ScSH (11-20) surface [P-6m2], 8.7 Å film by LDA => conduction band minimum below the vacuum level 4.0 eV
YPtPdIn (110) surface [F-43m], 4.7 Å film by r²SCAN+SOC => computed E_g 0.0 eV
CaMnRhP2 (100) surface [I-4m2], 5.9 Å film by HSE06 (remark: doubtful: it includes the strain energy of another functional's geometry) => surface energy γ 0.6 J/m2
Ta3B4 [Immm], Ru substituting for Ta (7-fold site), 1 in 15 by rev-vdW-DF2 => D(E) averaged from about 0.4 eV below to about 0.4 eV above E_F 0.306 states/eV per atom
BaMg2Ag4Zn [R-3m] by HSE06 (remark: doubtful: it includes the strain energy of another functional's geometry) => ΔE_f -0.1 eV atom⁻¹
BaPd2Ga [R-3m] by optPBE-vdW => D(E) averaged from about 0.2 eV below to about 0.2 eV above E_F 0.475 states/eV per atom, average electron speed at the Fermi level 5.166 10⁵ m/s
Ba2SrReO6 (010) surface [C2/m], 11.9 Å film by HSE06 (remark: doubtful: it includes the strain energy of another functional's geometry) => surface energy γ 0.8 J/m2
SrTeO4 [C2/c], (001) surface, 6.2 Å film by HSE03 => computed E_g 2.6 eV